S3 Se1 Sn2, neutral selenium monovacancy (V_Se) in a sheet, supercell size: 36 atoms / PBEsol (remark: doubtful: the cell's symmetry or starting geometry may have kept it from a lower structure) / calculated width of the largest electronic gap close to EF 1.188 eV / calculated gap between the highest occupied and lowest unoccupied levels 0.000 eV
Al5 As3 P1 Sb1 (space group #160) / LDA / Voigt–Reuss–Hill shear modulus 38.78 GPa / modulus of elasticity (Hill average) 98.72 GPa / c11 131.1 GPa / c12 45.83 GPa / c13 38.81 GPa
epsilon-Ag3Sn (space group Pmmn), (100) surface, 4.8 Å film / r2SCAN / E_surf 0.7 J m⁻²
As2 B1 In4 Sb3 (space group #8), substitutional tin impurity at the indium site (Sn_In) (next to 4 Sb), 1 in every 12 substituted / PW91 / DOS within ~0.4 eV of EF 0.141 states/eV per atom
Ge1 Si2 (space group #15), (001) facet, d_slab = 6.5 Å, hydrogen termination / PET-OMat-S (machine-learned potential) / surface energy referenced to the bulk and molecular H2 0.100 J m⁻²
Cd2 Mg1 S4 Zn1 (space group #6), substitutional chlorine impurity at the sulfur site (Cl_S) (next to 3 Cd and 1 Zn), doped with 25% chlorine / r2SCAN / length of lattice vector a 7.240 angstrom / lattice parameter b 3.927 angstrom / cell length c 6.655 angstrom / mean distance between the dopant and its 4 nearest neighbours 2.691 angstrom / volume change per atom 1.885 %
ZrGe2SiO8 (space group Cmmm), (010) surface, 9.6 Å film / SCAN (remark: doubtful: it includes the strain energy of another functional's geometry) / E_surf 1.2 J m⁻²
Au1 Cu1 (space group #59), (100) facet, 8.4 Å slab / LDA (remark: doubtful: it includes the strain energy of another functional's geometry) / E_surf 1.7 J m⁻²